First-principles data

- CdHgTe2 (space group P3m1), (11-20) surface, 4.6 Å film: DFT (PBEsol) electron affinity (EA) 3.43 eV
- In3GaTe2Se2 (space group C2), (100) surface, 12.2 Å film: HSE06 hybrid DFT electron affinity (EA) 4.36 eV
- (11-20)-oriented CsLiS surface (space group P63/mmc), 8.5 Å film: rSCAN electron affinity (EA) 1.31 eV
- LiSbO2 (space group P4mm), sheet, 2 layers: HSE06@PBE (remark: doubtful) electron affinity (EA) 2.89 eV
- Sb4SSe3Te2 (space group Cm), sheet, 1 layer: HSE06@PBE (remark: doubtful) electron affinity (EA) 4.67 eV
- boron nitride (BN) (space group P-6m2), 2D sheet, 2 layers: DFT-LDA (remark: doubtful) electron affinity (EA) 1.86 eV; vs observed: BN (cubic, F-43m): electron affinity = -0.3 eV
- (100)-oriented YSc2InN4 surface (space group I4/mmm), 11.6 Å film: HSEsol electron affinity (EA) 2.40 eV
- (010)-oriented NbVO5 surface (space group Cm), 9.2 Å film: DFT (PBEsol) electron affinity (EA) 5.02 eV
- ZrSn2Se5S, 2D sheet: DFT (PBEsol) electron affinity (EA) 5.58 eV
- germanium (Ge), (001) facet, 8.6 Å film, hydrogen-capped: DFT-LDA electron affinity (EA) 3.69 eV
- (11-20)-oriented Sn2PbSeTe2 surface (space group P3m1), 6.6 Å film: HSE06@PBE electron affinity (EA) 3.91 eV
- cadmium(II) telluride (CdTe), (110) facet, 11.7 Å film: PBE0@PBE electron affinity (EA) 3.50 eV; vs observed: CdTe (zinc blende, F-43m): electron affinity = 4.3 eV
- sodium azide (NaN3) (space group C2/m), (100) facet, 11.8 Å film: HSE06@PBE electron affinity (EA) 0.89 eV
- Pb3GeSSe2Te, 2D sheet: DFT (PBEsol) (remark: doubtful) electron affinity (EA) 3.53 eV
- AsSbSe2Te (space group R3m), sheet, 1 layer: r2SCAN+D3(BJ) (remark: doubtful) electron affinity (EA) 4.70 eV
- (11-20)-oriented ordered In0.5Al0.5N surface (space group R3m), 6.7 Å film: DFT (PBE) electron affinity (EA) 4.30 eV
- (110)-oriented ZrSSe surface (space group Imma), 10.7 Å film: HSE06@PBE electron affinity (EA) 4.70 eV
- dipotassium hexafluorotitanate (K2TiF6) (space group P-3m1), (10-10) facet, 5.0 Å film: DFT (PBE) electron affinity (EA) 2.41 eV
- strontium magnesium tetrafluoride (SrMgF4) (space group Cmc21), (010) facet, 7.4 Å film: DFT (PBE) electron affinity (EA) 1.76 eV
- In5AlTe6, sheet: r2SCAN meta-GGA (remark: doubtful) electron affinity (EA) 3.64 eV
- chalcopyrite CuInSe2 (space group I-42d), (110) surface, 4.2 Å film: PBE+D3(BJ) electron affinity (EA) 3.85 eV; vs observed: CuInSe2 (chalcopyrite, I-42d): electron affinity = 4.58 eV (300 K)
- (110)-oriented chalcopyrite magnesium silicon arsenide surface, 10.5 Å film: HSEsol electron affinity (EA) 4.15 eV
- (100)-oriented ordered Ge0.5Si0.5O2 surface (space group Pmn21), 5.5 Å film: DFT-LDA electron affinity (EA) 5.31 eV
- BiSbSe3 (space group R3m), 2D sheet, 2 layers: DFT-LDA electron affinity (EA) 5.08 eV